According to Boltzmann equation in PET-MAD, on a structure that the potential relaxed and DFT didn't, with Y's mass set to 45, VYO4 in I4_1/amd, no. 141 (temperature: 300, grain: 20, mass of: Y, mass: 45.0) has an average lattice thermal conductivity at room temperature for a grain size of 20 nm (BTE, machine-learning potential, atomic mass of one element changed) of 5.45 W m-1 K-1.

At the Boltzmann equation in PET-MAD, on a structure that the potential relaxed and DFT didn't, with Ga's mass set to 50.9 level, ordered In1.5Ga0.5O3 in Ia-3, no. 206 (temperature: 300, grain: 20, mass of: Ga, mass: 50.9) shows an average lattice thermal conductivity at room temperature for a grain size of 20 nm (BTE, machine-learning potential, atomic mass of one element changed) of 2.83 W m-1 K-1.